Calculated properties

Crystal & Symmetry & Functional & Theoretical minimum direct band gap [eV] \\
\hline
Cs3TaO4 & I-42m, no. 121 & HSE12s & 4.776 \\